DFT results

With r2SCAN, we obtain for In substituting for Sn in Ca6Sn2NS in Fm-3m (1 in 8) (remark: doubtful) a substitution energy of 0.99 eV.
Calculations on Pb substituting for Ge (next to 2 Ge, 4 Mo and 5 Ti) in Ti4Mo2Ge5 in C2/c (1 in 20) with SevenNet-0 (machine-learned potential) yield a substitution energy of 2.06 eV.
With r2SCAN, we obtain for gold incorporated on the palladium sublattice (Au_Pd) (site 2 of 3) in Sr2CaPd4Sb3 in C222 (1 in 12) a density of states within about 0.4 eV of the Fermi energy of 0.408 states/eV per atom.
Calculations on the (010) surface of Ru2PtGa3 in Cmmm (12.7 Å film) with EV93 yield a work function φ of 4.12 eV.
Calculations on the (010) surface of AuZn5 in P2_1/m (4.0 Å film) with HSE06 yield a calculated bandgap energy of 0.00 eV.
With PBEsol, we obtain for the (11-20) surface of V4AlC2P in P-6m2 (7.4 Å film) a surface energy σ of 3.03 J/m^2.
Calculations on a (010) film of V4Ni2P3 (about 10 Å thick ({10-10} on the underlying hexagonal axes), with Nb for the outermost V) with r2SCAN yield a work function φ of 3.79 eV.
With r2SCAN, we obtain for the (100) surface of Y4SiAs2Se in I-4m2 (14.3 Å film) a work function φ of 3.85 eV.
With PBEsol, we obtain for MgIn2P2 in P6_3/mmc a calculated bandgap energy of 0.00 eV.
With HSE06, we obtain for a neutral palladium-site vacancy (V_Pd) (site 2 of 3) in Ba2Pd4ZnIn3 in C222 (30-atom cell, from the pure elements) (remark: doubtful: it includes the strain energy of another functional's geometry) an E_f of 1.24 eV.
Calculations on the (001) surface of BaIr4Si4 in I4/m (6.1 Å film) with HSE06 yield a density of states within about 0.2 eV of the Fermi energy of 0.492 states/eV per atom.
Calculations on nickel incorporated on the copper sublattice (Ni_Cu) in CuSnSb in F-43m (1 in 8) with HSE06 yield a calculated gap between the highest occupied and lowest unoccupied levels of 0.000 eV.
Calculations on fluorine incorporated on the oxygen sublattice (F_O) in scrutinyite (PbO2) (1 in 16) with r2SCAN yield an a of 5.071 Å, a cell length b of 5.996 Å, a cell length c of 5.534 Å, a mean dopant-site bond length (CN = 3) of 2.328 Å and a relative change in volume per atom of 2.246 %.
Calculations on the (101) surface of Mn3Co7 in P4/mmm (9.6 Å film) with r2SCAN (remark: not the ground state) yield a calculated bandgap energy of 0.00 eV.
With PBEsol, we obtain for indium incorporated on the silicon sublattice (In_Si) in BaSi2 in P4_332 (1 in 16) (remark: doubtful) a substitution energy of 0.27 eV.
With rVV10, we obtain for scandium incorporated on the hafnium sublattice (Sc_Hf) (next to 3 Se and 3 Te) in ordered Hf0.75Ti0.25SeTe in P3m1 (1 in 9) a substitution energy of -0.61 eV.